Q: What does binary-encounter-Bethe (BEB) theory on G0W0 levels//ωB97X-D3(BJ) give for gaseous SnI4 (name: tin tetraiodide) (remark: this method missed its lab check)?
A: The peak electron-impact total ionization cross section (TICS) is 25.8 Å².

Task: estimate the binary-encounter-Bethe (BEB) theory on G0W0 levels//ωB97X-D3(BJ) result for gaseous SnF2I (name: difluoroiodotin) (remark: this method missed its lab check).
Answer: peak electron-impact total ionization cross section (TICS) 10.6 Å²

Q: What does binary-encounter-Bethe (BEB) theory on Hartree-Fock orbitals with an ωB97M-V threshold give for gaseous MnCp(CO)2(NCMe) (name: (acetonitrile)dicarbonyl(cyclopentadienyl)manganese) (remark: not checked against measurements)?
A: The peak electron-impact total ionization cross section (TICS) is 25.8 Å² and the peak position of the electron-impact ionization cross section is 86 eV.

Q: What does binary-encounter-Bethe (BEB) theory on G0W0 levels//ωB97X-D3(BJ) give for gaseous RhF4 (name: rhodium tetrafluoride) (remark: not checked against measurements)?
A: The peak electron-impact total ionization cross section (TICS) is 9.35 Å² and the peak position of the electron-impact ionization cross section is 114 eV.

Q: What does binary-encounter-Bethe (BEB) theory on Hartree-Fock orbitals with an ωB97M-V threshold give for gaseous SeO2Br (name: bromodioxoselenium) (remark: this method missed its lab check; its ionization threshold is unsure)?
A: The peak electron-impact total ionization cross section (TICS) is 8.85 Å².

Q: What does binary-encounter-Bethe (BEB) theory on Hartree-Fock orbitals with an ωB97M-V threshold give for gaseous Mg(OH)2 (name: dihydroxomagnesium) (remark: this method missed its lab check)?
A: The peak electron-impact total ionization cross section (TICS) is 6.45 Å².

Q: What does binary-encounter-Bethe (BEB) theory on Hartree-Fock orbitals with an ωB97M-V threshold give for gaseous SiMe2Ph (name: dimethyl(phenyl)silicon) (remark: this method missed its lab check)?
A: The peak electron-impact total ionization cross section (TICS) is 21.7 Å².

Q: What does binary-encounter-Bethe (BEB) theory on Hartree-Fock orbitals with an ωB97M-V threshold give for gaseous SiH2(OMe) (name: dihydrido(methoxo)silicon) (remark: this method missed its lab check)?
A: The peak electron-impact total ionization cross section (TICS) is 8.08 Å².

Task: estimate the binary-encounter-Bethe (BEB) theory on G0W0 levels//ωB97X-D3(BJ) result for gaseous Y(OMe)3 (name: trimethoxoyttrium) (remark: not checked against measurements).
Answer: peak electron-impact total ionization cross section (TICS) 20.0 Å² and peak position of the electron-impact ionization cross section 80 eV

Task: estimate the binary-encounter-Bethe (BEB) theory on Hartree-Fock orbitals with an ωB97M-V threshold result for gaseous Y(OH)(OEt)2 (name: diethoxo(hydroxo)yttrium) (remark: not checked against measurements).
Answer: peak electron-impact total ionization cross section (TICS) 20.1 Å² and peak position of the electron-impact ionization cross section 82 eV

Q: What does binary-encounter-Bethe (BEB) theory on G0W0 levels//ωB97X-D3(BJ) give for gaseous ScCl3(NHMe2) (name: trichloro(dimethylamine)scandium) (remark: not checked against measurements)?
A: The peak electron-impact total ionization cross section (TICS) is 22.2 Å² and the peak position of the electron-impact ionization cross section is 71 eV.

Task: estimate the binary-encounter-Bethe (BEB) theory on G0W0 levels//ωB97X-D3(BJ) result for gaseous BMe3(OH2) (name: aquatrimethylboron) (remark: this method missed its lab check).
Answer: peak electron-impact total ionization cross section (TICS) 14.8 Å²

Q: What does binary-encounter-Bethe (BEB) theory on Hartree-Fock orbitals with an ωB97M-V threshold give for gaseous AsMe2(NEtMe) (name: (ethylmethylamino)dimethylarsine) (remark: this method missed its lab check)?
A: The peak electron-impact total ionization cross section (TICS) is 20.3 Å².

Q: What does binary-encounter-Bethe (BEB) theory on G0W0 levels//ωB97X-D3(BJ) give for gaseous Ir(MeCp)(CO)2 (name: dicarbonyl(methylcyclopentadienyl)iridium) (remark: not checked against measurements)?
A: The peak electron-impact total ionization cross section (TICS) is 27.4 Å² and the peak position of the electron-impact ionization cross section is 76 eV.

Q: What does binary-encounter-Bethe (BEB) theory on Hartree-Fock orbitals with an ωB97M-V threshold give for gaseous SiHBr3 (name: tribromosilane) (remark: this method missed its lab check)?
A: The peak electron-impact total ionization cross section (TICS) is 14.4 Å².

Task: estimate the binary-encounter-Bethe (BEB) theory on Hartree-Fock orbitals with an ωB97M-V threshold result for gaseous GeH(vinyl) (name: hydrido(vinyl)germanium) (remark: this method missed its lab check).
Answer: peak electron-impact total ionization cross section (TICS) 9.25 Å²

Q: What does binary-encounter-Bethe (BEB) theory on Hartree-Fock orbitals with an ωB97M-V threshold give for gaseous GaMe(OH)2 (name: dihydroxo(methyl)gallium) (remark: this method missed its lab check)?
A: The peak electron-impact total ionization cross section (TICS) is 8.98 Å².

Q: What does binary-encounter-Bethe (BEB) theory on G0W0 levels//ωB97X-D3(BJ) give for gaseous Ir(NMe2) (name: (dimethylamido)iridium) (remark: not checked against measurements)?
A: The peak electron-impact total ionization cross section (TICS) is 17.3 Å² and the peak position of the electron-impact ionization cross section is 68 eV.

Q: What does binary-encounter-Bethe (BEB) theory on Hartree-Fock orbitals with an ωB97M-V threshold give for gaseous ZnCl(hmds) (name: (bis(trimethylsilyl)amido)chlorozinc) (remark: this method missed its lab check)?
A: The peak electron-impact total ionization cross section (TICS) is 30.2 Å².

Task: estimate the binary-encounter-Bethe (BEB) theory on Hartree-Fock orbitals with an ωB97M-V threshold result for gaseous BCl2(StBu) (name: (tert-butanethiolato)dichloroborane) (remark: this method missed its lab check).
Answer: peak electron-impact total ionization cross section (TICS) 21.1 Å²

Q: What does binary-encounter-Bethe (BEB) theory on G0W0 levels//ωB97X-D3(BJ) give for gaseous MoHCl4 (name: tetrachlorohydridomolybdenum) (remark: not checked against measurements)?
A: The peak electron-impact total ionization cross section (TICS) is 18.9 Å² and the peak position of the electron-impact ionization cross section is 69 eV.

Task: estimate the binary-encounter-Bethe (BEB) theory on G0W0 levels//ωB97X-D3(BJ) result for gaseous SiH3Et (name: ethylsilane) (remark: this method missed its lab check).
Answer: peak electron-impact total ionization cross section (TICS) 10.6 Å²

Task: estimate the binary-encounter-Bethe (BEB) theory on Hartree-Fock orbitals with an ωB97M-V threshold result for gaseous BeF (name: beryllium monofluoride) (remark: this method missed its lab check).
Answer: peak electron-impact total ionization cross section (TICS) 2.82 Å²

Q: What does binary-encounter-Bethe (BEB) theory on G0W0 levels//ωB97X-D3(BJ) give for gaseous CS2 (name: carbon disulfide) (remark: this method missed its lab check)?
A: The peak electron-impact total ionization cross section (TICS) is 9.01 Å².